formula	symmetry	system	functional	remark	result
hexagonal HgTi3N2	P63/mmc	-	r2SCAN meta-GGA	-	ΔH_f -1.4 eV atom⁻¹
orthorhombic Mg2ZnSe2S	Cmc21	-	HSE06+D3	-	magnetization M 0.0 μ_B/atom
hexagonal Th5Bi3	P63/mcm	-	r2SCAN+rVV10	-	calculated band gap 0.0 eV
hexagonal Al3BC3	P63/mmc	-	HSE06 hybrid DFT	-	cell volume per atom 11 Å³ per atom
perovskite NdVO3	-	-	HSE06 hybrid DFT	4f moments left out	magnetization M 0.0 μ_B/atom
SrBiVO5	P-1	-	r2SCAN+rVV10	-	modulus of rigidity 28 GPa; E-modulus 69 GPa
perovskite calcium metastannate	-	-	HSE06 hybrid DFT	-	calculated direct band gap 4.29 eV
monoclinic ScTi2N2(100) surface	C2/m	-	r2SCAN meta-GGA	-	surface energy γ 1.7 J m-2
trigonal TiMnFe4	P-3m1	-	r2SCAN meta-GGA	-	magnetization M 1.9 μ_B/atom
orthorhombic NaAuTe	Cmcm	no spin	r2SCAN+rVV10	-	calculated direct band gap 1.97 eV
orthorhombic ScSbS3	Pnma	-	the study of doping limits (r2SCAN+rVV10, against HSE06's band edges)	-	n-type doping limit (E_CBM − E_F) 0.37 eV; p-type Fermi level limit above E_v 0.55 eV; lower of the two doping limits, each measured into the gap from its band edge 0.37 eV
orthorhombic GeS2	Fdd2	interstitial H	the study of a defect (r2SCAN, against HSE06's band edges)	-	defect formation energy at mid-gap under the most favorable growth conditions 1.24 eV
monoclinic Tl2CdCl8	C2/m	orbitals: Cd Cl Tl	r2SCAN+rVV10	-	calculated offset of the lowest direct gap above the band gap E_g in a free-standing single layer 0.00 eV; ionisation energy of a free-standing layer 8.34 eV; vacuum potential step across an isolated monolayer 0.00 eV; calculated band gap shift of the free-standing single layer relative to the bulk 0.53 eV; net magnetic moment per unit area of a freestanding monolayer 0 μB per nm²
trigonal FeGa2F9	P-3m1	-	HSE06 hybrid DFT	-	calculated direct band gap 5.38 eV; calculated band gap including spin-orbit coupling 5.36 eV
ZnZrN2	Pna21	-	HSE06 hybrid DFT	-	calculated direct band gap 4.04 eV
monoclinic GaAl2N3(101) surface	Cm	against: GaN	band alignment in G0W0 (on r2SCAN's bands)	-	electron affinity from one-shot GW 2.09 eV; G0W0 conduction band offset relative to GaN 1.38 eV; G₀W₀ VBO for holes coming from GaN 0.34 eV; limiting band-offset barrier for carriers from GaN (G₀W₀) 0.34 eV
tetragonal Dy5Zn3(103) surface	I4/mcm	-	r2SCAN meta-GGA	-	surface energy γ 1.2 J m-2
tetragonal AgBi15V16O64	I-4m2	no spin	r2SCAN meta-GGA	-	cell volume per atom 14 Å³ per atom
tetragonal Sr2GaO3Br	P4/nmm	-	r2SCAN+rVV10	-	self-trapped hole level depth 0.99 eV; self-trapping energy E_ST of a hole 0.34 eV; STH level depth on oxygen 0.99 eV
orthorhombic TiGe(001) surface	Pnma	-	r2SCAN+rVV10	-	surface energy γ 1.6 J m-2
triclinic Cu31Ag9	P1	-	r2SCAN meta-GGA	-	bulk modulus B 143 GPa
rhombohedral Na3LuF6	R3	-	r2SCAN meta-GGA	-	calculated direct band gap 6.49 eV
ScNb3N4	Pm-3m	-	r2SCAN meta-GGA	-	calculated band gap 0.0 eV
monoclinic K2TaNiSe4	C2/c	-	HSE06 hybrid DFT	-	calculated direct band gap 2.38 eV; calculated band gap including spin-orbit coupling 2.37 eV
TiRuGe	Ima2	-	r2SCAN meta-GGA	-	Wulff shape elongation 1.02; equilibrium crystal shape (ECS) flatness 1.11; percentage of total facet area from the dominant form in the equilibrium morphology 38 %; mean surface energy of the equilibrium morphology 2.01 J m-2; formation energy E_f of 5 nm NPs -0.487 eV atom⁻¹; Wulff shape sphericity Ψ 0.95
rhombohedral Y4GeS3	R-3m	-	r2SCAN+rVV10	-	density 4.92 g cm⁻³; energy relative to competing phases 62 meV/atom; cohesive energy per atom 5.84 eV atom⁻¹; N(E_F) 0.26 per eV per atom
tetragonal Cr9CoB6(001) surface	I4/m	slab: large	r2SCAN meta-GGA	-	adsorption energy E_ads of F at the r2SCAN level -1.932 eV
CaMg2Sc2O6	Cmcm	-	r2SCAN meta-GGA	-	calculated band gap 4.2 eV
orthorhombic ZnAlAsS	Pmn21	-	derived from HSE06, and from the study of doping limits (r2SCAN+rVV10, against HSE06's band edges)	-	energy span from the hole-doping limit to the electron-doping limit 1.31 eV
Hf2PSe2	R-3m	(0001) surface	optB86b-vdW	-	WF 5.3 eV
orthorhombic Mn2FeGe3	Cmmm	P in an interstitial position	r2SCAN meta-GGA	-	change in the cell's net magnetic moment due to a single phosphorus interstitial 1.01 μB
orthorhombic MgCd2MnTe4	Pmm2	-	r2SCAN meta-GGA	-	magnetization M 0.0 μ_B/atom